| formula | symmetry | system | functional | He vibrational energy ħω (lowest of three modes, frozen host lattice) [meV] | He LVM energy (middle of 3 modes, fixed host) [meV] | vibrational quantum hν of He in a rigid host (stiffest of three modes) [meV] |
|---|---|---|---|---|---|---|
| Ru2Al3 | I4/mmm | interstitial He, most stable site, He next to 2 Ru | DFT (r2SCAN) | 40 | 40 | 119 |